First-principles data

| crystal | space group | system | functional | remark | result |
|---|---|---|---|---|---|
| cubic aluminium | Fm-3m, no. 225 | Hf_Al at the 60° 1/2⟨110⟩ dislocation, Burgers vector 1/2⟨110⟩, line along ⟨110⟩, glide plane (111), one defect per 8.5 Å of line | PBEsol | - | distance between Hf and its closest neighboring atom in the bulk 2.85 Å; Löwdin charge of Hf in the bulk -0.04 e |
| methyl-functionalized amorphous SiO2 (model of SiOCH) with 2.8 Si-CH3/nm² and 1.4 OH/nm² | - | reaction O-H* + Mo(MeCp)(CO)2(NO) → O-Mo(CO)2(NO)* + MeCpH (Mo(MeCp)(CO)2(NO) = dicarbonyl(methylcyclopentadienyl)(nitrosyl)molybdenum), 1.45 nm² cell | r²SCAN+rVV10 | one patch of a glass that a learned potential made; the slab may have a lower form | net Bader charge of the reacting O atom at the TS -1.47 e; net Bader charge of the reacting H atom at the TS 0.44 e; net Bader charge of the reacting Mo atom at the TS 1.63 e |
| HfBeSi | P63/mmc | r2SCAN structure | LAK + Boltzmann transport with a constant relaxation time | the same calculation in r2SCAN missed its lab check on Hall coefficients for a constant mean free path; a component's sign depends on the scattering that is assumed | ordinary low-field Hall coefficient RH for B ∥ a at 295 K (negative for electrons) 1.17 ×10⁻¹⁰ m³/C; low-field ordinary Hall coefficient RH at 295 K for B ∥ c -30.4 ×10⁻¹⁰ m³/C; ordinary Hall coefficient R0 in the weak-field limit at 295 K, averaged over directions (negative for electron-like carriers) -9.35 ×10⁻¹⁰ m³/C |
| gas-phase reaction [Cd(OMe)2]2 → 2 Cd(OMe)2 | - | - | a collision-limit estimate on ωB97M-V//PBE0-D3(BJ) | not checked against measurements | log10 of the upper limit to the high-pressure-limit rate constant (s⁻¹) at 200 °C 0.8; log10 of the upper limit to the high-pressure-limit rate constant (s⁻¹) at 300 °C 3.9; log10 of the upper limit to the high-pressure-limit rate constant (s⁻¹) at 400 °C 6.0 |
| bare Mo(110) | - | reaction Mo(NtBu)2(NMe2)2 → Mo(NtBu)(NMe2)2* + NtBu* (Mo(NtBu)2(NMe2)2 = bis(tert-butylimido)bis(dimethylamido)molybdenum) at a full inhibitor layer of pyridine (bound by pyridine → C5H4N* + ½ H2; 4.6 per nm²), 1.54 nm² cell, gas at 10 Pa | transition-state theory on r²SCAN+rVV10 | not checked against measurements; from a constrained structure, not a true saddle; the inhibitors move aside, over an unknown barrier; with estimated vibrations | log10 of the attempt frequency for reaction from the adsorbed state in s⁻¹ at 250 °C 9.5; log10(k/s⁻¹) from the adsorbed state at 250 °C -75.9 |
| corundum (aluminum(III) oxide) | - | Fe_i center, in the growth that favours it most, with chemical potentials relative to the elements of 0 eV for Fe | r²SCAN with HSE06 band edges | a lower state may be missing; not checked against measurements | formation energy (EF = Eg/2) 5.48 eV |
| gas-phase reaction HfCp2Cl2 + Si(OH)3(Si(OH)3) → Hf(Si(OH)3)Cp2Cl + SiCl(OH)3 | - | second reactant: a molecular model of an oxygen vacancy, which is an Si-Si bond; surface modeled: silica | PBE0-D3(BJ)//ωB97X-D3(BJ) | not checked against measurements | ΔH of reaction at 298 K 41.2 kJ/mol |
| orthorhombic lutetium monosilicide | Cmcm, no. 63 | r2SCAN structure, axes c < a < b | r²SCAN with spin–orbit coupling | - | G/A (ballistic) across (001) 0.765 ×10¹⁵ S/m²; G/A (ballistic) across (100) 0.230 ×10¹⁵ S/m²; G/A (ballistic) across (010) 0.303 ×10¹⁵ S/m²; G/A (ballistic) across (110) 0.246 ×10¹⁵ S/m²; G/A (ballistic) across (101) 0.591 ×10¹⁵ S/m²; G/A (ballistic) across (011) 0.723 ×10¹⁵ S/m² |